According to r2SCAN+D4, the (110) rock salt cerium monosulfide surface (7.9 Å film) (remark: doubtful: it includes the strain energy of another functional's geometry) has a surface energy of 1.47 J/m².
At the DFT-LDA level, the (100) surface of WTiO4 [I-4m2] (7.7 Å film) shows a surface energy of 1.30 J/m².
At the PET-OMat-S+D3(BJ) (machine-learned potential) level, the (010) InGaAl2S6 surface [Cm] (5.5 Å film) shows a surface energy of 0.50 J/m².
At the GGA-PBE level, the (110) surface of Rh3Te4 [C2/m] (7.6 Å film) (remark: doubtful: it includes the strain energy of another functional's geometry) shows a surface energy of 0.54 J/m².
At the rigid-ion Morse (force field) level, the (001) surface plane of zirconium titanate (ZrTiO4) [C2/m] (13.0 Å film) shows a surface energy of 1.06 J/m².
At the GGA-PBEsol level, the (100) ThPd2Si2 surface [I4/mmm] (4.2 Å film) shows a surface energy of 1.78 J/m².
At the PET-OMAD-S (machine-learned potential) level, the (010) TiNbSi2 surface [Cmmm] (9.0 Å film) shows a surface energy of 1.22 J/m².
At the PET-MAD-S 1.6 (machine-learned potential) level, the (001) surface of lautite (CuAsS) [Pnma] (10.7 Å film) shows a surface energy of 1.10 J/m².